Calculated properties

HSE06@PBE predicts that Mg2In2O5 in P63/mmc has a computed energy band gap of 2.75 eV.